Computed values

Q: What does RPBE//rev-vdW-DF2 give for AlH(CH3)2* → AlH(CH3)* + CH3* on Cl-precovered (7.8 nm⁻²) Al/Ir-terminated IrAl(110) (1.02 nm² of surface per periodic cell) (remark: the saddle has no imaginary mode on a rigid slab; the surface itself rearranges; the layer rearranges into a higher form than its reference, and a lower one may exist; the barrier may be too low, as DFT didn't follow the whole path; it binds differently on the clean surface)?
A: The energy of the transition state less that on the clean surface, both relative to the gas is 1.93 eV.

Task: estimate the rev-vdW-DF2 result for the reaction HCOOH* → HCOO* + H* on Ir(211) precovered with 1.6 acac per nm² (1.82 nm² cell, acac: acetylacetonate) (remark: this method missed its lab check on clean surfaces' barriers; the layer has a lower arrangement that the search missed; counts from the reactant's rearranged layer; the top may be too high, as its layer is in a higher form than the reactant's; the search may have missed a lower arrangement of the layer; the clean surface's cell may differ in width).
Answer: energy of the transition state less that on the clean surface, both relative to the gas 0.19 eV

Task: estimate the optB88-vdW//rev-vdW-DF2 result for Mo(CH2CHCHCH2)3* dissociation to Mo(CH2CHCHCH2)2(CH2CHCCH2)* + H* on NH/Mo(110) with 9.1 NH species/nm² (1.75 nm² of surface per periodic cell) (remark: the same calculation in rev-vdW-DF2 missed its lab check on clean surfaces' barriers; the layer has a lower arrangement that the search missed; it binds differently on the clean surface).
Answer: energy of the transition state less that on the clean surface, both relative to the gas 4.44 eV

Q: What does rev-vdW-DF2 give for the reaction Rh(C2H4)2(acac)* → Rh(CH3C(O)CHC(CH2)O)(C2H4)2* + H* on Rh(211) precovered with 5.6 CH3 per nm² (1.78 nm² cell, acac: acetylacetonate) (remark: this method missed its lab check on clean surfaces' barriers; it binds differently on the clean surface)?
A: The energy of the transition state less that on the clean surface, both relative to the gas is 2.12 eV.

Q: What does optB88-vdW//rev-vdW-DF2 give for bond scission SiCl4* → SiCl3* + Cl* on Ru/Si-terminated CsCl-structure RuSi(110) bearing 6.2 coadsorbed CO per nm² (0.97 nm² of surface per periodic cell) (remark: the same calculation in rev-vdW-DF2 missed its lab check on clean surfaces' barriers; DFT didn't follow the whole path; the clean surface's value is doubtful)?
A: The energy of the transition state less that on the clean surface, both relative to the gas is 0.37 eV.

Q: What does optB88-vdW//rev-vdW-DF2 give for the reaction Ru(cod)(CO)3* → Ru(cod)(CO)2* + CO* on Ru(0001) precovered with 7.5 O per nm² (1.59 nm² cell, cod: 1,5-cyclooctadiene) (remark: the same calculation in rev-vdW-DF2 missed its lab check on clean surfaces' barriers; the barrier may be far too high, as the path may not begin at the reactant's lowest pose; the clean surface's value is doubtful)?
A: The energy of the transition state less that on the clean surface, both relative to the gas is 1.50 eV.

Task: estimate the r2SCAN+rVV10//rev-vdW-DF2 result for the reaction Cu(P(CH3)3)(Cp)* → Cu(cyclo[CCHCHCHCH])(P(CH3)3)* + H* on Al-terminated θ-CuAl2(001) precovered with 3.3 (Cp) per nm² (1.83 nm² of surface per periodic cell) (remark: the same calculation in rev-vdW-DF2 missed its lab check on clean surfaces' barriers; the surface itself rearranges; the layer rearranges into a higher form than its reference, and a lower one may exist; the search may have missed a lower arrangement of the layer; it binds differently on the clean surface).
Answer: energy of the transition state less that on the clean surface, both relative to the gas 1.07 eV

Task: estimate the rev-vdW-DF2 result for the elementary step SiH2Cl2* → SiH2Cl* + Cl* on CoSi2(111) (Si termination) with N,N'-diisopropylacetamidinate pre-adsorbed at 1.3 per nm² (1.49 nm² cell, iPr-amd: N,N'-diisopropylacetamidinate) (remark: this method missed its lab check on clean surfaces' barriers; the clean surface was searched harder than the layer; the clean surface's cell may differ in width).
Answer: energy of the transition state less that on the clean surface, both relative to the gas 0.12 eV

Task: estimate the rev-vdW-DF2 result for the surface reaction Si3H8* → SiH3SiH2SiH2* + H* over PtSi(011), Si-terminated, axes b < a < c, with a preadsorbed F density of 5.1 per nm² (1.58 nm² of surface per periodic cell) (remark: this method missed its lab check on clean surfaces' barriers; it binds differently on the clean surface).
Answer: energy of the transition state less that on the clean surface, both relative to the gas 0.07 eV

Task: estimate the rev-vdW-DF2 result for the surface reaction MoF6* → MoF5* + F* over Si-terminated Mo3Si(110) with a preadsorbed F density of 14.8 per nm² (1.35 nm² of surface per periodic cell) (remark: this method missed its lab check on clean surfaces' barriers; the layer has a lower arrangement that the search missed; the saddle has no imaginary mode on a rigid slab; the surface itself rearranges; the layer rearranges into a higher form than its reference, and a lower one may exist; may include a further rebuilding of the surface; it binds differently on the clean surface).
Answer: energy of the transition state less that on the clean surface, both relative to the gas 1.39 eV

Q: What does rev-vdW-DF2 give for the reaction Ti(N(CH3)2)4* → Ti(N(CH3)2)3* + N(CH3)2* on Si-terminated C54-TiSi2(111) precovered with 3.9 N(CH3)2 per nm² (1.82 nm² cell) (remark: this method missed its lab check on clean surfaces' barriers; the search may have missed a lower arrangement of the layer; it binds differently on the clean surface)?
A: The energy of the transition state less that on the clean surface, both relative to the gas is 3.32 eV.

Task: estimate the rev-vdW-DF2 result for the reaction SiHCl3* → SiCl3* + H* on Si-terminated MnP-type RhSi(011) (axes b < a < c) precovered with 3.8 PF3 per nm² (1.58 nm² of surface per periodic cell) (remark: this method missed its lab check on clean surfaces' barriers; it binds differently on the clean surface).
Answer: energy of the transition state less that on the clean surface, both relative to the gas 0.39 eV

Q: What does RPBE//rev-vdW-DF2 give for WBr5* → WBr4* + Br* on I-precovered, Si-terminated tetragonal WSi2(112) (5.6 I/nm²) (1.24 nm² of surface per periodic cell) (remark: the layer has a lower arrangement that the search missed; the surface itself rearranges; the layer rearranges into a higher form than its reference, and a lower one may exist; may include a further rebuilding of the surface; it binds differently on the clean surface)?
A: The energy of the transition state less that on the clean surface, both relative to the gas is 3.58 eV.

Q: What does optB88-vdW//rev-vdW-DF2 give for the reaction Al(CH3)* → Al* + CH3* on Al-terminated Al3Ta(110) precovered with 9.3 C per nm² (1.4 nm² of surface per periodic cell) (remark: the same calculation in rev-vdW-DF2 missed its lab check on clean surfaces' barriers; the layer has a lower arrangement that the search missed; the surface itself rearranges; counts from the reactant's rearranged layer; the top may be too high, as its layer is in a higher form than the reactant's; the search may have missed a lower arrangement of the layer; may include a further rebuilding of the surface; it binds differently on the clean surface)?
A: The energy of the transition state less that on the clean surface, both relative to the gas is -1.24 eV.

Task: estimate the r2SCAN+rVV10//rev-vdW-DF2 result for the reaction Ni(CH2CHCH2)(Cp)* → Ni(CH2CCH2)(Cp)* + H* on Si-terminated NiSi2(111) precovered with 2.6 N(CH3)2 per nm² (1.15 nm² cell) (remark: the same calculation in rev-vdW-DF2 missed its lab check on clean surfaces' barriers; the clean surface's value is doubtful; it binds differently on the clean surface).
Answer: energy of the transition state less that on the clean surface, both relative to the gas 1.28 eV

Q: What does rev-vdW-DF2 give for the reaction SiH3N(CH3)2* → N(CH3)2* + SiH3* on Si-terminated TaSi2(10-12) precovered with 17.7 Ta per nm² (1.53 nm² cell) (remark: this method missed its lab check on clean surfaces' barriers; the layer has a lower arrangement that the search missed; the clean surface's value is doubtful; further bonds break past the saddle)?
A: The energy of the transition state less that on the clean surface, both relative to the gas is -2.03 eV.